{"compound": "the reactant complex of the gas-phase oxidative addition Ru(PhEt) + HI → RuH(PhEt)I", "system": "triplet; PhEt: ethylbenzene", "method": "ωB97M-V//ωB97X-D3(BJ) (ωB97X-V for some structures)", "remark": "not checked against measurements", "enthalpy change from the free reactants at 298 K [kJ/mol]": -71.9}
{"compound": "the reaction CC(O)CCO* → 2 CCO* on Mo(321)", "method": "optB88-vdW//rev-vdW-DF2", "remark": "not checked against measurements", "ΔE_rxn (species adsorbed separately) [eV]": -0.37}
{"compound": "corundum (Al2O3)", "system": "Al-site Mg, charge +1, spin 1, about C1 symmetry, nucleus: Mg with 6 O at 1.94 to 2.36 Å, part of the defect, 2.36 Å from the atom with the most spin", "method": "DD-PBE0 on HSE06 geometries", "remark": "the isotropic part lacks core polarization", "isotropic HFCC of magnesium-25 [MHz]": 0.97, "axial component b of the ²⁵Mg hyperfine tensor (A_∥ = A_iso + 2b) [MHz]": -0.31}
{"compound": "reaction Al(acac)* → Al* + acac* on Al/Rh-terminated RhAl(110)", "system": "acac: acetylacetonate", "method": "harmonic transition-state theory on optB88-vdW//rev-vdW-DF2", "remark": "the same calculation in rev-vdW-DF2 missed its lab check on barriers; the saddle has no imaginary mode on a rigid slab; the barrier may be too low, as DFT didn't follow the whole path; DFT didn't follow the whole path", "decadic logarithm of the forward rate coefficient in s⁻¹ at 200 °C": -12.2, "decadic logarithm of the forward rate coefficient in s⁻¹ at 300 °C": -8.1, "decadic logarithm of the forward rate coefficient in s⁻¹ at 400 °C": -5.2, "log10 of the site-normalized backward rate constant in s⁻¹ at unit coverages, 300 °C": 6.7}
{"compound": "IrSi (011)", "space_group": "Pnma, orthorhombic", "system": "outer planes as cut: Ir2/Ir2/Si2/Si2 at depths of 0.0/0.3/1.1/2.1 Å, axes: 5.6 × 3.3 × 6.3 Å", "method": "r2SCAN+rVV10//rev-vdW-DF2", "remark": "not checked against measurements", "surface energy σ (at mid-range chemical potentials) [J/m^2]": 3.33}
{"compound": "diffusion of the Mo self-interstitial in bulk tetragonal MoSi2", "method": "rev-vdW-DF2", "remark": "the same calculation in r2SCAN missed its lab check", "migration energy (E_m) [eV]": 1.26}
{"compound": "Ni at the Σ5 (001) twist grain boundary in fcc Rh", "system": "one solute atom per 0.72 nm²", "method": "RPBE", "remark": "the same calculation in r2SCAN missed its lab check", "segregation energy at the most stable site, relative to a substitutional site in bulk Rh (negative = favorable segregation) [eV]": -0.15}
{"compound": "H-free amorphous silicon oxycarbide (9% C) with one extra Mo atom", "system": "Fermi level at mid-gap", "method": "HSE06 on r2SCAN geometries", "remark": "not checked against measurements; the glass is a bond-switching model; no lower charge was tried", "thermodynamically stable charge state [e]": 0.00}
{"compound": "gas-phase dissociative ionization e⁻ + Et2O → CH3CHOCH2CH3⁺ + H + 2 e⁻", "system": "parent molecule: diethyl ether", "method": "PBE0-D3(BJ)//ωB97X-D3(BJ)", "0 K thermochemical threshold energy [eV]": 10.01}
{"compound": "amorphous SiO2 with 4.1 OH/nm²", "system": "reaction [C2H3O2]* + Ta(NMe2)5 → NMe2* + [C2H3O2]Ta(NMe2)4 (Ta(NMe2)5 = pentakis(dimethylamido)tantalum) at a full inhibitor layer of acetic acid (bound by AcOH + OH* → C2H3O2* + H2O; 3.4 per nm²), less one molecule per cell,, 1.45 nm² cell, gas at 10 Pa", "method": "transition-state theory on r2SCAN+rVV10", "remark": "not checked against measurements; an unconfirmed saddle; one patch of a glass that a learned potential made; the slab has a lower form; with estimated vibrations", "log10 A (s⁻¹), reaction from the adsorbed state, 250 °C": 12.7, "log10 of the surface reaction rate constant relative to the adsorbed state, k in s⁻¹, T = 250 °C": -0.7}
{"compound": "an O vacancy holding one H in amorphous In-Ga-Zn oxide (In:Ga:Zn = 1:3:2)", "system": "charge +1, with H bonded to Ga at 1.72 Å, Zn at 1.77 Å, and 2.84 Å from the nearest O", "method": "r2SCAN", "remark": "a learned potential made the glass; this method's wavenumbers just missed their lab check", "highest harmonic vibrational frequency of H [cm^-1]": 1402, "Bader charge of H [e]": -0.46}
{"compound": "amorphous Al3O3N", "system": "one H2 molecule, at one cell's bottleneck, in a ring of 5 Al, 2 N and 3 O atoms, centred 1.67 Å from the nearest atom of the undisturbed glass, closest contact H to O 1.71 Å", "method": "PBE0-D3(BJ) on r2SCAN+rVV10 geometries", "remark": "not checked against measurements; a learned potential made the glass; bonds of the glass change; for the intact gas, which may also react with the glass", "percolation barrier for permeation through the glass, measured from the free gas [eV]": 2.04, "diffusion energy barrier ΔE_diff (top of the easiest pathway through the glass, with the lowest-energy site as zero) [eV]": 1.71}
{"compound": "gas-phase reaction Ru(cymene)(tmm) → Ru(cymene) + tmm", "system": "cymene: p-cymene, tmm: trimethylenemethane", "method": "a collision-limit estimate on CCSD(T)//PBE0-D3(BJ) with Lindemann falloff", "remark": "not checked against measurements; a species has a lower, rearranged form", "log10 of the upper limit to the rate constant in s⁻¹ at 300 °C in 100 Pa of N2": -27.6}
{"compound": "the gas-phase dissociative electron attachment e⁻ + Fe(C4H6)(CO)3 → Fe(CO)3⁻ + 1,3-C4H6", "system": "ligand: butadiene", "method": "PBE0-D3(BJ)//ωB97X-D3(BJ)", "remark": "not checked against measurements; the double hybrid and the other functionals disagree; a ground state's spin is unsure", "0 K thermochemical threshold energy [eV]": 0.71}
{"compound": "perovskite-structured SrSnO3", "system": "(001) film at +2% biaxial strain, space group Pnma", "method": "r2SCAN+rVV10", "remark": "not checked against measurements", "VBM O fraction": 0.95, "O contribution to the conduction band minimum": 0.50, "Sn contribution to the conduction band minimum": 0.45}
{"compound": "amorphous In-Ga-Zn oxide (In:Ga:Zn = 1:1:2)", "system": "O atom (neighbours In at 2.06 Å (which has 5 O), In at 2.10 Å (4 O), In at 2.13 Å (6 O); 3.39 Å from the defect) at an O vacancy (charge +1; the missing O was bonded to 3 In and 1 Zn; nearest metals Zn at 1.9 Å, In at 2.1 Å, In at 2.4 Å, In at 2.7 Å and Zn at 3.6 Å)", "method": "HSE06 on r2SCAN geometries", "remark": "not checked against measurements; a learned potential made the glass; it may ionize in a larger cell; this form is never the stable one in HSE06", "¹⁷O isotropic hyperfine coupling constant [MHz]": -55.8, "principal ¹⁷O hyperfine coupling constant of smallest magnitude [MHz]": -44.3, "intermediate-magnitude principal value of the ¹⁷O hyperfine tensor [MHz]": -44.7, "principal value of A(¹⁷O) with the largest magnitude [MHz]": -78.4}
{"compound": "InGaZnO4 (amorphous, low density, 4.75 g/cm³)", "system": "In atom (with a share of the trapped electrons; neighbours O at 2.10, 2.16, 2.18, 2.20 and 2.57 Å; nearest metal In at 3.04 Å; 1.93 Å from the defect) at an O vacancy (charge 0; the missing O was bonded to 3 In; nearest metals In at 1.8 Å, In at 1.9 Å, In at 2.3 Å, Ga at 3.2 Å and Zn at 3.6 Å)", "method": "HSE06 on r2SCAN geometries", "remark": "such values missed their lab check, which had only other elements; a learned potential made the glass", "quadrupole coupling constant C_Q of ¹¹⁵In [MHz]": -182, "electric-field-gradient (EFG) asymmetry η": 0.88}
{"compound": "aqueous HF + HCl etch step that breaks the Si-O bond of the SiO2 model cluster Si(OH)3-OSiH3", "system": "3 further explicit waters, etchant at 1 mol/L, its parts already together, an alternative to the lowest path found, associative path", "method": "r2SCAN-D4/SMD//B3LYP-D4", "remark": "this method missed its lab check", "Gibbs energy of activation at 25 °C taken as the largest increase from the reactants or any preceding minimum [kJ/mol]": 54.7}
{"compound": "amorphous indium zinc oxide with an atomic In:Zn ratio of 5:1", "system": "O atom (bonded to 4 In; 3.03 Å from the defect) at an O vacancy holding one H (charge +1; as H on metal; the missing O was bonded to 3 In; nearest metals In at 2.1 Å, In at 2.3 Å, In at 2.5 Å, In at 3.1 Å and In at 3.2 Å)", "method": "HSE06 on r2SCAN geometries", "remark": "such values missed their lab check; a learned potential made the glass", "¹⁷O NMR quadrupolar coupling parameter C_Q [MHz]": 2.06}
{"compound": "electron-induced cleavage of a free SiCl2(NH2)2 molecule into neutral SiCl2(NH2), the NH2⁺ fragment ion and 2 outgoing electrons", "method": "B2GP-PLYP-D3(BJ)//ωB97X-D3(BJ)", "remark": "not checked against measurements", "0 K thermochemical threshold energy [eV]": 15.78}
{"compound": "first-order saddle point for formation of RuF4 and HF from RuF5 and atomic H via gas-phase abstraction", "system": "quintet path", "method": "ωB97X-D3(BJ)", "Ru-F distance (breaking bond) [Å]": 1.88, "Mayer bond index of the breaking Ru···F bond": 0.75, "r(H–F) for the bond being formed [Å]": 1.86, "Mayer bond index for the forming H-F bond": 0.12}
{"compound": "otherwise clean 2×1-reconstructed Ge(001) with the first atom's dimer partner replaced by one C atom", "system": "reaction H* + H* → H2(g) (recombinative desorption) at neighbouring atoms of two dimers in one row (Ge-H and Ge-H), 2.56 nm² cell", "method": "r2SCAN+rVV10", "remark": "not checked against measurements; a structure isn't fully relaxed; includes a rearrangement after desorption; its electronic state is in doubt", "desorption energy E_des (gaseous product) [eV]": -0.35}
{"compound": "amorphous Si3N4 with 4.3×10¹⁴ cm⁻² NH2 and 4.3×10¹⁴ cm⁻² NH", "system": "reaction [C5H7O2]* + TiCl4 → Cl* + [C5H7O2]TiCl3 at a full inhibitor layer of acetylacetone (enol) (bound by Hacac + NH2* → C5H7O2* + NH3; 3.4 per nm²), 1.16 nm² cell", "method": "rev-vdW-DF2//r2SCAN+rVV10", "remark": "not checked against measurements; a higher saddle may lie on the way; its edge-sharing tetrahedra may be unusually reactive; one patch of a glass that a learned potential made; the slab has a lower form", "saddle-point energy relative to the isolated reactants [eV]": 2.50, "activation barrier from the adsorbed state [eV]": 3.42}
{"compound": "amorphous indium gallium oxide with an atomic In:Ga ratio of 3:1", "system": "O atom (bonded to 3 Ga; 3.58 Å from the defect) at interstitial H (charge -1; as a hydroxyl; nearest metals In at 2.7 Å, In at 2.7 Å, In at 2.7 Å, Ga at 2.8 Å and In at 3.2 Å)", "method": "LAK on r2SCAN geometries", "remark": "such values missed their lab check; a learned potential made the glass; metals trap two of the electrons, and in HSE06 such forms are almost never as stable as charge +1; includes a lasting rearrangement of the glass", "¹⁷O NMR quadrupolar coupling parameter C_Q [MHz]": 6.48}
{"compound": "diamond cubic Si", "space_group": "Fd-3m, cubic", "system": "Bi–Zn defect pair (Bi_{Si}–Zn_{Si}), net spin 1 μB at charge 0 and 0 μB at charge -1", "method": "HSE06", "remark": "such values missed their lab check", "luminescence band width at 0 K for capture of an electron by the defect with charge 0 [eV]": 0.14, "luminescence band width at 0 K for capture of a hole by the defect with charge -1 [eV]": 0.06}
{"compound": "Al/W2N(001) (single adatom, clean surface, tetragonal β-Mo2N structure type)", "method": "rev-vdW-DF2", "remark": "the same calculation in r2SCAN+rVV10 missed its lab check on barriers; the surface is metastable, as it has a lower form", "lowest hopping diffusion barrier [eV]": 0.960}
{"compound": "an adlayer of atomic Cl on Co/Si-terminated CoSi2(110)", "system": "1.21 nm² cell", "method": "RPBE//rev-vdW-DF2", "remark": "not checked against measurements; lies above a mixture of thinner and denser layers in rev-vdW-DF2", "average formation energy per adsorbed species at 12.4 per square nanometre, relative to Cl2 in the gas phase [eV]": -0.80}
{"compound": "Gd-substituted wurtzite GaN (33.3% cation-site substitution)", "system": "stress-free, one quasi-random Ga32Gd16N48 cell, single domain", "method": "LDA", "remark": "not checked against measurements", "piezoelectric modulus e33 [C/m2]": 1.69, "piezoelectric modulus e31 [C/m2]": -0.70, "piezoelectric modulus e15 [C/m2]": -0.38, "piezoelectric modulus e31,f of a laterally clamped film [C/m2]": -1.61}
{"compound": "amorphous In2O3", "system": "O atom (bonded to 4 In; 3.53 Å from the defect) at an O vacancy (charge +2; the missing O was bonded to 4 In; nearest metals In at 1.9 Å, In at 2.3 Å, In at 2.6 Å, In at 2.8 Å and In at 3.0 Å)", "method": "r2SCAN", "remark": "not checked against measurements; a learned potential made the glass; without the cell's charged background, about 0.2 eV higher per unit of positive charge; with the core hole its sign may differ", "initial-state O 1s core-level binding energy shift relative to the O average in the defect-free film [eV]": 0.07, "O 1s binding energy shift in the initial-state approximation, relative to the same atom without the defect [eV]": -0.03}
{"compound": "HfO2:Sc,F (Pbcn, Sc cation fraction 12.5%, F anion fraction 6.25%)", "system": "stress-free, one quasi-random Hf28Sc4O60F4 cell", "method": "LDA", "remark": "not checked against measurements", "ΔE vs. Pca2_1 [meV per formula unit]": 126.7}
{"compound": "gas-phase dissociation PH(OMe) → PH + OCH3", "method": "B2GP-PLYP-D3(BJ)//ωB97X-D3(BJ)", "remark": "not checked against measurements", "D_0 [eV]": 3.32}
{"compound": "anatase TiO2", "space_group": "I41/amd", "system": "Bi on Ti's site, charge +1, atom: O with 2 Ti at 1.93 to 2.01 Å and 1 Bi at 2.05 Å, 2.0 Å from the defect", "method": "HSE06 ΔSCF on r2SCAN geometries", "remark": "such values missed their lab check", "O 1s core-level shift relative to the perfect crystal [eV]": 0.39}